Calculated properties

A vacancy of Ge in zinc-blende SiGe (space group F-43m) (an ordered alloy, charge -1, spin 1/2, about Cs symmetry, nucleus: Ge with 4 Si at 2.40 to 2.46 Å, 2.46 Å from the atom with the most spin) was studied in PBEsol on HSE06 geometries (remark: a lower, rearranged state exists; the state is in doubt; the ground state is unsure; the isotropic part lacks core polarization), where its isotropic ⁷³Ge hyperfine coupling a equals -15.8 MHz and its axial ⁷³Ge hyperfine coupling b (A∥ = a + 2b) equals -2.32 MHz.